[DFT (r2SCAN)] near-interface P–H complex (P on the Si site) in Si4O5N2/Si(001), 3.5 Å into the Si from interface 1 (remark: one site in one model; its depth differs with its charge; not checked against measurements): passivation reaction energy referenced to molecular H2 (E_F at Si mid-gap, negative = exothermic) = 0.57 eV
[PBEsol on rescaled r2SCAN geometries] CoSi (P213), interstitial P, P takes a site of Si and pushes that atom out, under 1 bar of P2, if no compound forms (remark: not checked against measurements): base-10 logarithm of the solid solubility of phosphorus at 100 °C in atoms per matrix atom = -64.2, base-10 logarithm of the solid solubility of phosphorus at 400 °C in atoms per matrix atom = -37.7, base-10 logarithm of the solid solubility of phosphorus at 800 °C in atoms per matrix atom = -25.3
[DFT-PBEsol] pristine Ir(111), band of the antisymmetric C-H stretch of CH3 bonded to Ir (2 modes per cell) at the reacting site before the step Me* → CH2* + H* (earlier: Me is adsorbed alone), 1.0 nm² cell (remark: not checked against measurements): IR band intensity per simulation cell (electric field along the surface normal) = 0.0 km/mol
[hybrid DFT (HSE06)] near-interface V_O–N defect in the o-Hf0.5Zr0.5O2(100)/a-Al2O3 stack, 0.7 Å into the amorphous Al2O3 from interface 1 (remark: one site in one model; the defect moves or rebonds away from this site): net spin magnetic moment in charge state +1 = 0.00 μ_B, shortest bond length of the N atom, to O, charge state +1 = 1.501 Å, IAO charge on the nitrogen atom (q = +1) = -0.60 e
[harmonic transition-state theory on RPBE//rev-vdW-DF2] surface reaction AlH3Cl(ads) + RuCl3(ads) → RuHCl3(ads) + AlH2Cl(ads) on Al/Ru-terminated RuAl(110) (remark: the path may rise further; only an estimate, as no saddle converged): base-10 logarithm of the per-site forward rate constant in s⁻¹ at 200 °C and unit coverages = 10.1, base-10 logarithm of the per-site forward rate constant in s⁻¹ at 300 °C and unit coverages = 10.5, base-10 logarithm of the per-site forward rate constant in s⁻¹ at 400 °C and unit coverages = 10.9, 300 °C reverse rate constant per site at unit coverages, log10(k/s⁻¹) = -1.3
[DFT (r2SCAN)] TaSi2 (#180), Nb diffusing by the vacancy mechanism, on Ta's site, paired with a vacancy of Ta (remark: not checked against measurements; an upper bound; activation energies built on it missed their lab check): activation energy for migration in the [001] direction = 5.68 eV, E_m (3D), upper bound = 5.70 eV, energy of the highest solute–vacancy exchange transition state above the lowest-energy solute–vacancy pair = 5.43 eV
[LC-ωPBE-D3(BJ)/SMD//B3LYP-D4] aqueous-phase scission of the silicon–nitrogen bond in SiF3-NHCH3 (a molecular model for SiCN) by the F⁻ ion, 3 further explicit waters, etchant at 1 mol/L, associative path (remark: this method missed its lab check; ωB97M-V's Si-N barriers are far below those from measured etch rates): activation free energy at 25 °C (largest rise from the reactants or any earlier minimum) = 49.7 kJ mol⁻¹, log10 k (Eyring, per bond, k in s⁻¹, 25 °C, 1 M etchant) = 4.1
[DFT (r2SCAN)] amorphous oxide of Ga and Zn in the atomic ratio 1:5, Zn atom (bonded to 3 O; 3.61 Å from the defect) at an O vacancy (charge 0; the missing O was bonded to 4 Zn; nearest metals Zn at 1.6 Å, Zn at 1.7 Å, Zn at 1.7 Å, Zn at 2.0 Å and Zn at 3.1 Å) (remark: not checked against measurements; a learned potential made the glass; with the core hole its sign may differ): Zn 1s BE shift (initial state only) vs. mean Zn BE of the defect-free film = 0.81 eV, ΔE_B(Zn 1s, initial state) with respect to the same site in the defect-free cell = 0.01 eV
[HSE06 ΔSCF on r2SCAN+rVV10 geometries] Si(100)-(2×1):H,NH2 with one of each on every dimer and all NH2 along the same edge of the row, F atom (in C5H2F6O2; bonded to C; one of 6 alike) of reacted hexafluoroacetylacetone (enol) (inserted into a surface Si-Si bond), coverage 0.85 per nm² (remark: not checked against measurements; other products may be lower): ΔE_B(F 1s) vs. F bonded to C in gas-phase Hhfac, mean of 6 alike atoms = -2.32 eV
[DFT (r2SCAN)] In-Ga-Zn oxide (amorphous, 3:1:2 metal atomic ratio), Ga atom (bonded to 4 O; 3.45 Å from the defect) at an O vacancy (charge 0; the missing O was bonded to 1 In and 2 Zn; nearest metals Zn at 1.7 Å, Zn at 1.8 Å, In at 1.8 Å, In at 3.2 Å and Ga at 3.5 Å) (remark: such values missed their lab check; a learned potential made the glass): ⁷¹Ga quadrupolar coupling constant C_Q = 19.5 MHz, asymmetry parameter of the nuclear quadrupole interaction = 0.30
[PBEsol on HSE06 geometries] h-BN, Be substitutional on B (Be(B)), at the measured lattice, charge 0, spin 1/2, about C2v symmetry, nucleus: B with 3 N at 1.41 to 1.47 Å, 3.95 Å from the atom with the most spin, mean of 2 alike: isotropic component of the boron-11 hyperfine interaction = -4.40 MHz, axial part b of the boron-11 hyperfine tensor (where A∥ = a + 2b) = -0.68 MHz, ¹¹B nuclear quadrupole coupling eQV_zz/h = 3.45 MHz, spin density integrated over the atom's Voronoi cell = -0.003 electrons
[dielectric-dependent range-separated hybrid r2SCAN] P_Se in free-standing monolayer 2H-WSe2 under 4% biaxial tensile strain (remark: a charge is only barely stable; such values missed their lab check): E(0/1+) - E_VBM = 0.06 eV, E_CBM - E(0/1+) = 1.90 eV, CTL (+1/0) w.r.t. vacuum = -5.79 eV
[r2SCAN+rVV10//rev-vdW-DF2] the reaction SiH3SiH* → SiH3* + SiH* on Ni/Si-terminated NiSi(010) (axes b < a < c) (remark: not checked against measurements; a pose with a barely broken bond is lower): reaction energy for separately adsorbed reactants and products = 0.00 eV
[TASK] C on Si's site near the interface of SiO2 on the polar faces of 4H-SiC, 1.3 Å into the amorphous SiO2 from interface 2, the C face, (000-1), of 4H-SiC against SiO2, at a site bonded to 4 O (remark: one site in one model; shallow levels aren't counted; includes a wider rearrangement of the stack; involves a charge that breaks a bond of the interface's own): lowest-formation-energy charge state with the Fermi level at the valence band edge of 4H-SiC = 0.00 e, lowest-formation-energy charge state at the 4H-SiC conduction band minimum = -2 e
[r2SCAN+rVV10] rutile TiO2(110), fluorinated and reconstructed, carrying terminal plus bridging F after substitution of 2.6 O per nm² by 2 F apiece, 1.15 nm² cell (remark: a rebuilt layer, which a real surface needn't reach; sensitive to the slab's thickness): average net charge from Bader analysis per added F atom coordinated by 2 Ti and located over 0.6 Å lower than at least one of them = -0.72 e, d_avg(F–Ti) for introduced F bound to 2 Ti (the highest of them more than 0.6 Å above that F) = 2.011 Å
[binary-encounter-Bethe (BEB) theory on G0W0 levels//ωB97X-D3(BJ)] gaseous Sc(allyl)3, name: tris(allyl)scandium (remark: not checked against measurements): electron-impact TICS at 8 eV = 0.133 Å², electron-impact TICS at 10 eV = 1.54 Å², electron-impact TICS at 12 eV = 3.06 Å², electron-impact TICS at 15 eV = 6.36 Å², electron-impact TICS at 20 eV = 12.7 Å², electron-impact TICS at 30 eV = 21.6 Å²
[DFT (r2SCAN)] R3m InGaZnO4 with H substituted for 1% of the O atoms (4.9×10²⁰ cm⁻³), crystal with Ga and Zn in separate layers, periodic array of neutral dopants, site beside 1 Ga and 3 Zn, at the undoped r2SCAN lattice, no spin-orbit coupling (remark: not checked against measurements): rms electron–defect scattering matrix element of the dopant multiplied by supercell volume Ω, for q = 0.50 Å⁻¹ at 0.80 eV from the conduction band edge = 120 eV Å³
[rev-vdW-DF2] clean niobium (110) surface, ordered monolayer of the thiol C10H5F17S (R-SH → RS* + ½ H2, R = 1H,1H,2H,2H-perfluorodecyl), 2.61 molecules per nm², 1 per cell (remark: not checked against measurements): reaction energy per molecule relative to the uncoated surface and gas-phase molecules (negative = favorable) = -3.39 eV, areal reaction energy ΔE/A (uncoated surface and gas as reference, ΔE < 0 favorable) = -8.8 eV/nm², φ (uncoated substrate) = 4.71 eV
[r2SCAN on r2SCAN+rVV10 geometries] (101) face of alpha-cristobalite SiO2 with 2.4 O-bound trimethylsilyl groups and 2.4 OH groups per square nanometre, Sn atom (bonded to 4 Cl, and to O of the surface) of intact adsorbed SnCl4, coverage 0.61 per nm² (remark: one of several forms of this termination): atoms-in-molecules (AIM) charge on Sn in the ground state = 2.09 e
[DFT (r2SCAN)] RhSi (#62), He hopping between interstitial positions, on the way He takes a site of Si and pushes that atom out, at the highest saddle for diffusion in three dimensions, He next to 4 Rh and 3 Si, host Si displaced off the lattice sites: d_min(He-Rh) = 2.01 Å, d_min(He-Si) = 2.25 Å, off-centre distance of helium from the closest ideal silicon site (vacated) = 1.56 Å, He jump distance = 2.09 Å
[r2SCAN+rVV10] clean (10-10)-oriented slab of wurtzite ZnO, ligand transfer O* + SiF4 → O-SiF3* + F*, which hands F to a top Zn atom (originally bonded to 3 O), 1.34 nm² cell (remark: the saddle covers only a later part of the step): zero-point energy correction to the activation barrier, relative to the adsorbed state = -0.02 eV, ZPE correction to E_TS (referenced to separated reactants) = 0.00 eV
[DLPNO-CCSD(T)/CBS//B3LYP-D4 plus ωB97M-V/SMD solvation with no outer waters] ligand exchange [Hf(OH)6]²⁻ + C7H6O3 → [Hf(C7H4O3)(OH)4]²⁻ + 2 H2O in water, ligand, in any protonation state: salicylate (remark: not checked against measurements, and ωB97M-V/SMD's mean absolute error on binding constants is 9.3 log units): log K at 25 °C = 16.4
[r2SCAN on HSE06 geometries] wurtzite AlN, vanadium substitutional on Al, charge +1, spin 1/2, about Cs symmetry, nucleus: N with 1 V at 1.87 Å and 3 Al at 1.92 to 1.96 Å, 1.87 Å from the atom with the most spin (remark: sensitive to the k-mesh): ¹⁴N nuclear quadrupole coupling constant = 0.37 MHz, spin density integrated over the atom's Voronoi cell = -0.010 electrons
[LAK on r2SCAN geometries] amorphous oxide of In and Zn in the atomic ratio 5:1, In atom (bonded to 5 O; to 6 O without the defect; 2.07 Å from the defect) at an O vacancy (charge 0; the missing O was bonded to 3 In; nearest metals In at 1.7 Å, In at 1.8 Å, In at 2.1 Å, In at 3.5 Å and In at 3.8 Å) (remark: such values missed their lab check, which had only other elements; a learned potential made the glass; it may ionize in a larger cell): ¹¹⁵In NQCC (C_Q) = 200 MHz